Calculated properties

tin sulfide SnS2 (space group I4_1/amd) by DD-RSH-CAM -> theoretical widest gap near the Fermi level 2.293 eV, theoretical gap between filled and empty levels 2.293 eV [experimental value: SnS2 (hexagonal, P-3m1): band gap = 2.22 eV (300 K)]
Cs3RbBi4H4 (space group P1) by MS-PBEl -> hole mass (harmonic mean over directions) 0.505 m_e
SrZn11 intermetallic (space group I4_1/amd), gallium dopant on a zinc site (Ga_Zn) (site 3 of 3), sublattice concentration 1/22 by vdW-DF2 (remark: doubtful: it includes the strain energy of another functional's geometry) -> substitution energy 0.34 eV
hafnium zirconium niobium nitride Hf2Zr2NbN5 (space group I4mm), carbon dopant on a nitrogen site (C_N) (next to 4 Hf and 2 Zr), sublattice concentration 1/25 by r2SCAN+D3(BJ) -> substitution energy 1.40 eV
Ti5WGe2Si2 (100) (space group Cmmm), d_slab = 7.1 Å by HSE06 (remark: doubtful: it includes the strain energy of another functional's geometry) -> surface energy 1.96 J/m²
Cd2Zn2SSe3 (space group Amm2), Te substituting for Se (site 2 of 2), 1 in 12 by r2SCAN+D3(BJ) (remark: doubtful: it includes the strain energy of another functional's geometry) -> substitution energy 0.68 eV
CrPd14Te (space group P4/mmm), neutral Pd vacancy (site 3 of 5), 32-atom cell by HSE06 -> density of states within about 0.4 eV of the Fermi level 0.703 states/eV per atom, spin polarisation near the Fermi level 38.05 %, largest spin moment on one atom 3.744 μB
WMo3 (space group Pm-3n), neutral Mo vacancy, 32-atom cell by r2SCAN -> density of states within about 0.4 eV of the Fermi level 0.621 states/eV per atom
zirconium titanium vanadium carbide Zr2Ti3VC6 (space group P4/mmm), niobium dopant on a titanium site (Nb_Ti) (site 2 of 2), sublattice concentration 1/12 by PBEsol -> substitution energy 0.10 eV
VPt intermetallic (space group P4/mmm), (110) surface, d_slab = 9.4 Å by r2SCAN -> work function 4.70 eV
BaMgAu intermetallic (space group P4/nmm), (101) surface, d_slab = 15.9 Å by r2SCAN -> surface energy 0.66 J/m²
aluminum chloride AlCl3 (space group R-3), neutral chlorine-site vacancy (V_Cl), 32-atom supercell by r2SCAN+D3(BJ) -> net spin moment of the cell 1 μB, largest spin moment on one atom 0.117 μB
Ir5CuAl4 intermetallic (space group P4/mmm) by HSE06 (remark: doubtful: it includes the strain energy of another functional's geometry) -> energy of formation -0.93 eV per atom
Ge5Si2C (space group Cmm2), neutral antisite germanium on the carbon sublattice (Ge_C), 32-atom host supercell, chemical potentials taken from the elemental phases by r2SCAN -> defect formation energy -2.12 eV
indium gallium aluminum arsenide In3Ga2Al3As8 (space group Cm), boron dopant on an aluminum site (B_Al) (site 1 of 3), sublattice concentration 1/9 by SCAN+rVV10 (remark: doubtful: it includes the strain energy of another functional's geometry) -> substitution energy 1.96 eV
Mo3Al8 (space group C2/m), Au substituting for Mo (11-fold site), 16.7% Au by r2SCAN (remark: doubtful: the result may have an error that comes from the set-up or the analysis) -> mean distance from the doped site to its 11 nearest neighbours 2.799 Å
Mg3Nb2O7F (space group P1), short dopant–dopant distance by r2SCAN -> theoretical widest gap near the Fermi level 3.234 eV, theoretical gap between filled and empty levels 0.642 eV
Hg3ZnSe2Te2 (11-20) (space group R3m), d_slab = 8.8 Å by GAM -> ionization potential 5.13 eV
ordered InP0.2As0.8 (space group Imm2) by r2SCAN -> volume 27.9 Å³ per atom
BaO2F (space group R3m) by r2SCAN -> lattice constant a 4.768 Å, lattice constant c 9.460 Å
calcium thorium iodide CaThI6 (space group C2/m), nanosheet, 1L by HISS+SOC -> theoretical band gap 3.86 eV
Ge3Si13 (space group C2), neutral Si vacancy (site 4 of 7), 48-atom cell, Ge-rich by r2SCAN -> defect formation energy 4.03 eV
ZrMoN2 (space group P-6m2) by r2SCAN -> density of states within about 0.4 eV of the Fermi level 0.387 states/eV per atom
ordered Hf0.5Ti3.5Mo3 (space group Pm) by PET-MAD-S 1.6 (machine-learned potential) -> energy of formation -0.08 eV per atom